Computed values

| Compound | Space group | Theory | Result |
|---|---|---|---|
| Sc$_2$AlMoO$_6$ | R3 | r2SCAN+U | one-dimensional r.m.s. amplitude of vibration of scandium atoms at 0 K 0.040 Å; one-dimensional r.m.s. amplitude of vibration of aluminum atoms at 0 K 0.043 Å; one-dimensional r.m.s. amplitude of vibration of molybdenum atoms at 0 K 0.031 Å; one-dimensional r.m.s. amplitude of vibration of oxygen atoms at 0 K 0.052 Å |
| monoclinic AlNbO4 | C2/m | r²SCAN | one-dimensional r.m.s. amplitude of vibration of aluminum atoms at 0 K 0.044 Å; one-dimensional r.m.s. amplitude of vibration of niobium atoms at 0 K 0.031 Å; one-dimensional r.m.s. amplitude of vibration of oxygen atoms at 0 K 0.055 Å |
| Y2Cr2O7 | I41/a | r2SCAN+U | one-dimensional r.m.s. amplitude of vibration of yttrium atoms at 0 K 0.042 Å; one-dimensional r.m.s. amplitude of vibration of chromium atoms at 0 K 0.038 Å; one-dimensional r.m.s. amplitude of vibration of oxygen atoms at 0 K 0.054 Å |
| Cs2S3 | Cmc21 | r2SCAN+rVV10 | one-dimensional r.m.s. amplitude of vibration of cesium atoms at 0 K 0.051 Å; one-dimensional r.m.s. amplitude of vibration of sulfur atoms at 0 K 0.066 Å |
| Si(SeO$_3$)$_2$ | P2$_1$/c | r²SCAN | one-dimensional r.m.s. amplitude of vibration of silicon atoms at 0 K 0.041 Å; one-dimensional r.m.s. amplitude of vibration of selenium atoms at 0 K 0.036 Å; one-dimensional r.m.s. amplitude of vibration of oxygen atoms at 0 K 0.055 Å |
| MgHg3S4 | P-43m | r2SCAN+rVV10 | one-dimensional r.m.s. amplitude of vibration of magnesium atoms at 0 K 0.062 Å; one-dimensional r.m.s. amplitude of vibration of mercury atoms at 0 K 0.049 Å; one-dimensional r.m.s. amplitude of vibration of sulfur atoms at 0 K 0.055 Å |
| kesterite copper zinc germanium sulfide | I$\bar{4}$ | r²SCAN | one-dimensional r.m.s. amplitude of vibration of copper atoms at 0 K 0.052 Å; one-dimensional r.m.s. amplitude of vibration of zinc atoms at 0 K 0.048 Å; one-dimensional r.m.s. amplitude of vibration of germanium atoms at 0 K 0.040 Å; one-dimensional r.m.s. amplitude of vibration of sulfur atoms at 0 K 0.049 Å |
| gamma-silicon nitride | Fd$\bar{3}$m | r²SCAN | one-dimensional r.m.s. amplitude of vibration of silicon atoms at 0 K 0.037 Å; one-dimensional r.m.s. amplitude of vibration of nitrogen atoms at 0 K 0.044 Å |